| Crystal | System | Method | Average bond distance between Ti and the ligand's phenolic O [Å] | Mean Ti–O(H2O) bond length [Å] | Number of hydrogen bonds accepted from the solute by outer-shell water molecules | Number of HOH···solute hydrogen bonds from the outer waters |
|---|---|---|---|---|---|---|
| [Ti(C₆H₄O₂)(H₂O)₄]+ in aqueous media | octahedral, doublet, ligand bound by 2 phenolic O; ligand, in any protonation state: catecholate | B3LYP-D4/C-PCM with 12 explicit outer waters | 2.010 | 2.101 | 8 | 4 |